Simulation summary

With RPBE, we obtain for TiVC2 in P4/mmm a heat of formation of -0.65 eV/atom.
Calculations on TaSi5Ge6 in C2 with DFT (r2SCAN) (remark: doubtful) yield a density of electronic states g(E) within roughly 0.4 eV on either side of the Fermi level of 0.287 states/eV per atom.
With DFT (PBE), we obtain for chromium dihydride (CrH2) in Fm-3m (remark: not the ground state) a magnetic moment per atom of 0.29 Bohr magnetons per atom.
With DFT (PBE), we obtain for Li2TaNbO6 in R-3 (pressurized to 3 GPa) a CBM effective mass of 0.64 mₑ.